Computed values

- amorphous multicomponent oxide with In, Ga and Zn cations in a mole ratio of 2:2:1, O atom (neighbours Ga at 1.80 Å (which has 4 O), Zn at 1.96 Å (4 O), In at 2.16 Å (6 O); H at 2.27 Å; 2.28 Å from the defect) at interstitial H (charge -1; as H on metal; nearest metals In at 1.8 Å, In at 2.0 Å, Ga at 2.8 Å, In at 3.1 Å and Zn at 3.2 Å): LAK ΔSCF on r²SCAN geometries (remark: not checked against measurements; a learned potential made the glass; usually not the lowest form at this charge; without the cell's charged background, about 0.2 eV higher per unit of positive charge) oxygen 1s core-level binding energy minus its mean value in the film without defects -0.31 eV
- SiO₂ on the polar planes of SiC (4H polytype), O atom (bonded to 1 H at 0.98 Å and 2 Si at 1.76 Å; 4.2 Å from the defect's centre; 4.3 Å into the amorphous SiO2 from the interface at the Si face (0001) of 4H-SiC) at an O vacancy (charge +2; 3.8 Å into the amorphous SiO2 from the interface at the C face (000-1) of 4H-SiC) in a stack: PBEsol ΔSCF on HSE06 geometries (remark: atoms' shifts narrowly missed their lab check; one small model of the interface; atoms move off their sites; not converged with the cell's size) O 1s binding energy shift with respect to the same atom without the defect 4.17 eV, O 1s chemical shift due to initial-state effects, relative to the same atom in the defect-free system 4.27 eV